DFT results

Formula & Symmetry & System & Method & Remark & Surface formation energy [J/m2] \\
\hline
titanium cobalt silicide TiCoSi & Pnma & (112) facet & DFT (r2SCAN) & - & 2.4 \\
tantalum niobium carbide Ta5NbC4 & C2/m & (100) facet & DFT (PBEsol) & - & 2.7 \\
strontium hafnium tin oxide Sr4Hf3SnO12 & P-1 & (110) facet & DFT (r2SCAN) & - & 1.3 \\
Zn2SiO4 phase III & - & (210) facet & DFT (r2SCAN) & - & 0.8 \\
intermetallic Os3PtAl4 & Pmmm & (112) facet & DFT (r2SCAN) & - & 2.4 \\
La6As5Se & C2/m & (10-1) facet & DFT (PBEsol) & - & 0.7 \\
Sc8CN3 & R-3m & (10-17) facet & r²SCAN+rVV10 & - & 2.2 \\
BaCa2MgSi2O8 & P-3 & (0001) facet & DFT (r2SCAN) & - & 1.1 \\
alpha-quartz-type GaAsO4 & P3121 & (01-12) facet & DFT (r2SCAN) & - & 0.8 \\
Ni2V4O9 & P-1 & (10-2) surface & DFT (r2SCAN) & - & 1.2 \\
intermetallic LaAu2In3 & C2/m & (111) facet & DFT (r2SCAN) & - & 0.8 \\
hafnium titanium oxide HfTi2O & Cmmm & (100) facet & r²SCAN+rVV10 & - & 2.3 \\
SrSeO3 & P21/m & (10-1) facet & DFT (r2SCAN) & - & 0.4 \\
thallium mercury telluride Tl2Hg5Te8 & I-4m2 & (211) facet & r²SCAN+rVV10 & perhaps lowered by a distortion & 0.3 \\
calcium yttrium telluride Ca3YTe4 & Cmmm & (201) facet & r²SCAN+rVV10 & - & 0.5 \\
tetragonal CaTiO3 & I4/mcm & (211) facet & r²SCAN+rVV10 & - & 1.5 \\
cerium palladium arsenide CePdAs & P63/mmc & (10-12) facet & DFT (r2SCAN) & - & 1.0 \\
calcium titanium nitride CaTi2N3 & Immm & (011) facet & DFT (r2SCAN) & - & 1.5 \\
iron indium germanide Fe3InGe2 & P6/mmm & (11-21) facet & DFT (r2SCAN) & - & 1.4 \\
VFeAs2 & Pbcn & (001) surface & DFT (r2SCAN) & - & 1.2 \\
yttrium silicide Y8Si11 & P-6m2 & (11-20) facet & DFT (r2SCAN) & - & 0.7 \\
intermetallic Ru5Ir3 & Pmm2 & (010) facet & DFT (r2SCAN) & - & 2.8 \\
scandium silicide Sc3Si5 & P-62m & (21-31) facet & r²SCAN+rVV10 & - & 1.4 \\
AgCdBr3 & P21 & (001) surface & r²SCAN+D4 & perhaps lowered by a distortion & 0.2 \\
Ce3Al4Si6 & P-3m1 & (10-12) surface & DFT (r2SCAN) & - & 0.9 \\
sodium indium selenide NaInSe2 & R-3m & (10-11) facet & r²SCAN+rVV10 & - & 0.5 \\
intermetallic Y5HfRh6 & Immm & (100) facet & DFT (r2SCAN) & - & 1.4 \\
Ba6Sb3O2 & C2/m & (100) facet & DFT (r2SCAN) & - & 0.4 \\
Ba2ZnGa & P21/m & (100) surface & DFT (r2SCAN) & - & 0.5 \\
bismuth palladium telluride BiPd2Te2 & P63/mmc & (0001) facet & DFT (r2SCAN) & - & 0.1 \\
Sr2SnSe4 & Ama2 & (100) surface & r²SCAN+rVV10 & - & 0.5 \\
MgIn2GeO6 & R3 & (11-20) surface & DFT (r2SCAN) & - & 1.5 \\